SrPdSi3 [I4mm], (100)-oriented surface, thickness t = 6.4 Å / DFT-r2SCAN / work function φ 3.8 eV
KH3Cu2P2O8F2 [C2/m] / r²SCANh (remark: doubtful) / computed largest Eg near the Fermi energy 2.873 eV
MgAgInSe3 [Cm], (010)-oriented surface, thickness t = 6.4 Å / TASK / computed minimum direct energy gap 2.246 eV
Tl2ZrSe3 [P21/m] / DFT-HSE06 / computed largest Eg near the Fermi energy 1.099 eV / computed energy of the lowest unoccupied state relative to the highest occupied state 1.099 eV
InCoF6 [R-3], In_Co⁰, supercell size: 32 atoms / HISS / M_tot per cell 12 Bohr magnetons / maximum local spin moment 3.391 Bohr magnetons
ScHfP2 [R-3m] / optPBE-vdW / DOS within ~0.2 eV of EF 0.362 states/eV per atom / mean Fermi speed 6.653 10⁵ m/s
Sr2MgAu, (110) film, about 8 Å thick (on the ordered crystal's own axes), with Cu for the outermost Au / v2-sregTM / computed Eg 0.0 eV
Po [R-3m], (10-10) surface, 8.2 Å film / DFT-PBEsol / work function φ 4.3 eV
Ir4Co, (0001)-oriented film, roughly 11 Å in thickness, a {111} face of the cubic parent, outermost iridium substituted with platinum / DFT-HSE06 / DOS within ~0.2 eV of EF 0.628 states/eV per atom / near-EF spin polarization 41.07 % / maximum local spin moment 2.034 Bohr magnetons
MgRh2Zn2, (100) film, about 14 Å thick (on the ordered crystal's own axes), with Cd for the outermost Zn / DFT-r2SCAN / DOS within ~0.2 eV of EF 0.419 states/eV per atom
SrPd4In [F-43m] / DFT-r2SCAN / DOS within ~0.4 eV of EF 0.420 states/eV per atom
TaWCo3 [Cc] / DFT-HSE06 (remark: doubtful: it includes the strain energy of another functional's geometry) / mixing enthalpy with respect to Fdd2 Ta2Co3 and Fdd2 W2Co3 -10.50 meV per atom